{"formula": "TaTiV2N4", "sg": "Pmm2", "xc": "DFT (PBEsol)", "V/N [Å³/atom]": 9.3}
{"formula": "Ti6AgTe2", "sg": "P-62m", "xc": "SG4", "V/N [Å³/atom]": 17.9}